DFT results

When Hf-site Ti in HfZrO4 (hafnium zirconate) [Pc] (polar orthorhombic phase, Hf and Zr in alternate (001) planes, charge +1, spin 1/2, about C1 symmetry, nucleus: O with 2 Hf at 2.02 to 2.20 Å and 1 Zr at 2.15 Å, 5.08 Å from the atom with the most spin) is calculated with r2SCAN on HSE06 geometries (remark: a lower, rearranged state exists), the eQV_zz/h at the ¹⁷O nucleus is 1.58 MHz and the N↑ − N↓ in the atom's Voronoi cell is 0.022 electrons. We ran PBEsol on HSE06 geometries on the complex formed by Si-site Ge and Si-site Al in alpha-quartz silicon(IV) oxide (charge 0, spin 1/2, about C1 symmetry, nucleus: O with 1 Si at 1.60 Å and 1 Al at 1.71 Å, 2.63 Å from the atom with the most spin) (remark: HSE06, which gave the structure, may spread the hole too far; the sign means little, as η is near 1) and found that its eQV_zz/h at the ¹⁷O nucleus is 3.36 MHz. We ran r2SCAN on HSE06 geometries on W in an interstitial position in m-hafnium(IV) oxide (charge -1, spin 1/2, about C1 symmetry, nucleus: O with 3 Hf at 2.10 to 2.17 Å and 1 W at 2.17 Å, 2.17 Å from the atom with the most spin) and found that its eQV_zz/h at the ¹⁷O nucleus is -2.15 MHz and its N↑ − N↓ in the atom's Voronoi cell is 0.021 electrons. When the complex formed by interstitial O and Ga-site Al in monoclinic gallium sesquioxide (charge +1, spin 1/2, on the Ga site with 6 O at a mean 2.00 Å, about C1 symmetry, nucleus: O with 3 Ga at 1.79 to 1.92 Å, 3.55 Å from the atom with the most spin) is calculated with r2SCAN on HSE06 geometries, the eQV_zz/h at the ¹⁷O nucleus is 6.57 MHz and the N↑ − N↓ in the atom's Voronoi cell is 0.018 electrons. We ran r2SCAN on HSE06 geometries on O-site N in anatase titanium(IV) oxide [I4_1/amd] (charge +2, spin 1/2, about Cs symmetry, nucleus: O with 3 Ti at 1.90 to 1.98 Å, 2.69 Å from the atom with the most spin, mean of 2 alike) (remark: this charge is never the stable one) and found that its eQV_zz/h at the ¹⁷O nucleus is -0.78 MHz and its N↑ − N↓ in the atom's Voronoi cell is 0.018 electrons. When a vacancy on the Al sublattice in α-aluminum(III) oxide (charge 0, spin 3/2, about C3 symmetry, nucleus: O with 4 Al at 1.86 to 2.08 Å, 2.29 Å from the atom with the most spin, mean of 3 alike) is calculated with r2SCAN on HSE06 geometries (remark: the ground state is unsure), the eQV_zz/h at the ¹⁷O nucleus is 3.32 MHz and the N↑ − N↓ in the atom's Voronoi cell is 0.146 electrons. We ran r2SCAN on HSE06 geometries on the complex formed by a Zn antisite on the Ga site and O-site N in InGaZnO4 (indium gallium zinc oxide) [P2/m] (Ga and Zn ordered in rows, charge +3, spin 1/2, on the O site with 1 Ga and 3 In at a mean 2.15 Å, about C1 symmetry, nucleus: O with 1 N at 1.34 Å, 1 Zn at 2.10 Å and 1 In at 2.32 Å, 1.34 Å from the atom with the most spin) and found that its eQV_zz/h at the ¹⁷O nucleus is -11.3 MHz and its N↑ − N↓ in the atom's Voronoi cell is 0.177 electrons. When O-site C in wurtzite zinc monoxide (charge +1, spin 3/2, about C3v symmetry, nucleus: O with 4 Zn at 1.93 to 2.00 Å, 3.22 Å from the atom with the most spin, mean of 9 alike) is calculated with r2SCAN on HSE06 geometries (remark: this charge is never the stable one), the eQV_zz/h at the ¹⁷O nucleus is -0.63 MHz and the N↑ − N↓ in the atom's Voronoi cell is 0.046 electrons. When an oxygen divacancy in zircon-type hafnium(IV) silicate (charge -1, spin 1/2, about C1 symmetry, nucleus: O with 1 Si at 1.70 Å and 2 Hf at 2.08 to 2.22 Å, 4.08 Å from the atom with the most spin) is calculated with PBEsol on HSE06 geometries (remark: this charge is never the stable one; the sign means little, as η is near 1), the eQV_zz/h at the ¹⁷O nucleus is -2.66 MHz. We ran HSE06 on Zr-site As in monoclinic zirconium(IV) oxide (charge -2, spin 1/2, about C1 symmetry, nucleus: O with 3 Zr at 2.05 to 2.16 Å, 2.42 Å from the atom with the most spin) (remark: this charge is never the stable one; the sign means little, as η is near 1) and found that its eQV_zz/h at the ¹⁷O nucleus is 0.72 MHz and its η is 0.96.